## trigonal InNaSiF₆ [P312, trigonal]
r2SCAN results
formation energy: -3.02 eV per atom

## orthorhombic GaSr₄Ge₃ [Pmm2, orthorhombic]
r2SCAN results
mean Bader basin volume (Sr): 21.9 Å³
mean Bader basin volume (Ga): 35.9 Å³
mean Bader basin volume (Ge): 37.1 Å³